Simulation summary

| formula | space group | case | theory | remark | result |
|---|---|---|---|---|---|
| BaRu2O6 | Pbam | (100) surface, 9.0 Å film | r2SCAN meta-GGA | - | density of states within about 0.2 eV of the Fermi level 0.503 states/eV per atom |
| tetragonal intermetallic CrAl | P4/nmm | (110) surface plane, 12.6 Å thick | DFT-LDA | - | density of states within about 0.2 eV of the Fermi level 0.696 states/eV per atom |
| monoclinic PdNb2S6 (palladium niobium sulfide) | C2/m | atomically thin sheet, 2L | r2SCAN+D3(BJ) | - | density of states within about 0.2 eV of the Fermi level 0.138 states/eV per atom |
| LaMnFeSi2 | I-4m2 | - | MGGAC | - | density of states within about 0.2 eV of the Fermi level 0.640 states/eV per atom; spin polarisation near the Fermi level -50.83 %; largest spin moment on one atom 3.731 μB |
| orthorhombic intermetallic Mg2Rh3In | Cmmm | (010) surface plane, 13.2 Å thick | r2SCAN meta-GGA | - | density of states within about 0.2 eV of the Fermi level 0.495 states/eV per atom |
| orthorhombic intermetallic NpPt | Cmcm | (010) surface plane, 10.3 Å thick | DFT-LDA | - | density of states within about 0.2 eV of the Fermi level 4.037 states/eV per atom; spin polarisation near the Fermi level 83.69 %; largest spin moment on one atom 3.565 μB |
| Mn3Rh | Pm-3m | (111) surface, 4.1 Å film | HISS | - | density of states within about 0.2 eV of the Fermi level 0.653 states/eV per atom |
| K2Pd2CoS4 | Fmmm | (110) surface, 5.3 Å film | PBEsol+SOC | - | density of states within about 0.2 eV of the Fermi level 0.629 states/eV per atom; largest spin moment on one atom 1.447 μB; largest orbital moment on one atom, in size 0.051 μB |
| tetragonal CeC2 | I4/mmm | (110) surface plane, 10.5 Å thick | r2SCAN meta-GGA | doubtful: the average over energy may be far from the value at the Fermi level itself, and can even change the other way | density of states within about 0.2 eV of the Fermi level 1.798 states/eV per atom |
| TaSn3S4Se4 | Pm | sheet, 2 layers | r2SCAN+D3(BJ) | doubtful | density of states within about 0.2 eV of the Fermi level 0.221 states/eV per atom |
| ZrNiSi | Imm2 | (100) surface, 9.8 Å film | HSE06 hybrid DFT | - | density of states within about 0.2 eV of the Fermi level 0.537 states/eV per atom |
| orthorhombic WMo2Ge6 (tungsten molybdenum germanide) | Immm | (010) surface plane, 16.4 Å thick | optB88-vdW | - | density of states within about 0.2 eV of the Fermi level 0.542 states/eV per atom |